Simulation summary

With rSCAN, we obtain for Pd2Se3S (P21) (+1% uniaxial strain along [010]) (remark: doubtful) a mean density of states in a window of roughly ±0.4 eV centred on E_F of 0.216 states/eV per atom. With DFT-LDA, we obtain for InBN2 (R3) (remark: doubtful) a mean density of states in a window of roughly ±0.4 eV centred on E_F of 0.067 states/eV per atom. Calculations on ZrMo2SnS8 (P2) with MS2 yield a mean density of states in a window of roughly ±0.4 eV centred on E_F of 0.507 states/eV per atom. With GGA-PBE, we obtain for Zr5CuPb3 (P63/mcm) ((10-10) biaxial strain, ε = +0.5%) a mean density of states in a window of roughly ±0.4 eV centred on E_F of 0.796 states/eV per atom, a strain-induced change in total energy of 0.694 meV atom⁻¹ and a direction-averaged in-plane stress σ_ip (positive for tension) of 0.994 GPa. Calculations on W3NbGeSi7 (Imm2) with GGA-PBE yield a mean density of states in a window of roughly ±0.4 eV centred on E_F of 0.239 states/eV per atom. With GGA-PBEsol, we obtain for TaTi2NbSi8 (Amm2) a mean density of states in a window of roughly ±0.4 eV centred on E_F of 0.407 states/eV per atom. Calculations on Ru2CoNi2Si10 (R3m) with DFT-LDA yield a mean density of states in a window of roughly ±0.4 eV centred on E_F of 0.344 states/eV per atom. With DFT-LDA, we obtain for Hf2ZrTaSe8 (P2/m) ([010] axis strained by +1%, remaining dimensions unchanged) (remark: doubtful) a mean density of states in a window of roughly ±0.4 eV centred on E_F of 0.280 states/eV per atom.